Within r2SCAN, yttrium nickel germanide (YNiGe2) (Cmcm) is found to have a ρ of 6.91 g/cm^3, an E_hull (compound itself excluded from the hull) of -16 meV per atom, a cohesive energy of 4.88 eV per atom and a density of states at the Fermi energy of 0.39 per eV per atom.
Within r2SCAN+rVV10, cesium metaphosphate (P2_1/c) is found to have a ρ of 3.90 g/cm^3, an E_hull (compound itself excluded from the hull) of -80 meV per atom and a cohesive energy of 5.07 eV per atom.
Within r2SCAN, Ba2Sr3Pd intermetallic (Cmcm) is found to have a ρ of 3.68 g/cm^3, an E_hull (compound itself excluded from the hull) of 40 meV per atom, a cohesive energy of 2.47 eV per atom and a density of states at the Fermi energy of 0.62 per eV per atom.
hafnium copper silicide (Hf4CuSi4) (C2/m) was studied in r2SCAN, where its ρ equals 10.09 g/cm^3, its E_hull (compound itself excluded from the hull) equals 10 meV per atom, its cohesive energy equals 6.12 eV per atom and its density of states at the Fermi energy equals 0.29 per eV per atom.
Within r2SCAN+rVV10, Nd3Cu4Sn4 (Immm) is found to have a ρ of 8.14 g/cm^3, an E_hull (compound itself excluded from the hull) of -23 meV per atom and a density of states at the Fermi energy of 0.20 per eV per atom.
barium bismuth antimonide (Ba2BiSb2) (Immm) was studied in r2SCAN+rVV10, where its ρ equals 6.60 g/cm^3, its E_hull (compound itself excluded from the hull) equals -4 meV per atom, its cohesive energy equals 3.54 eV per atom and its density of states at the Fermi energy equals 0.43 per eV per atom.
yttrium silver telluride (Y2AgTe) (Cmcm) was studied in HSE06, where its ρ equals 6.30 g/cm^3 and its E_hull (compound itself excluded from the hull) equals 21 meV per atom.
triclinic perovskite bismuth nickelate was studied in r2SCAN+U, where its ρ equals 8.87 g/cm^3 and its E_hull (compound itself excluded from the hull) equals 26 meV per atom.